With PBEsol, we obtain for the magnesium zinc indium oxide MgZn2In2O6 (R3m) (remark: doubtful) a ⟨ε∞⟩ of 4.691 and a polarization-averaged long-wavelength refractive index of 2.166. Calculations on Ag3VS2Se2 (Cmm2) with r2SCAN+D3(BJ) (remark: doubtful) yield a ⟨ε∞⟩ of 5.910 and a polarization-averaged long-wavelength refractive index of 2.431. With PBEsol, we obtain for Ca4AsSeSCl (I-4m2) (remark: doubtful) a ⟨ε∞⟩ of 6.181 and a polarization-averaged long-wavelength refractive index of 2.486. Calculations on the potassium calcium lead oxide K2CaPbO4 (P2/m) with LDA (remark: doubtful) yield a ⟨ε∞⟩ of 4.206 and a polarization-averaged long-wavelength refractive index of 2.051. With r2SCAN+D3(BJ)-ATM, we obtain for Mg4Zn2GeO8 (I4/mmm) a ⟨ε∞⟩ of 3.397, a polarization-averaged long-wavelength refractive index of 1.843 and a birefringence (ne − no) of 0.005. With PBEsol, we obtain for MgY2O4 (Fd-3m) a ⟨ε∞⟩ of 3.766, a polarization-averaged long-wavelength refractive index of 1.941 and a birefringence (ne − no) of 0.000. Calculations on the yttrium lutetium oxide YLu3O8 (Cm) with r2SCAN+D3(BJ)-ATM yield a ⟨ε∞⟩ of 3.947 and a polarization-averaged long-wavelength refractive index of 1.987. Calculations on the lanthanum silver gold oxide La2AgAuO6 (Pm) with PBEsol (remark: doubtful) yield a ⟨ε∞⟩ of 6.346 and a polarization-averaged long-wavelength refractive index of 2.519.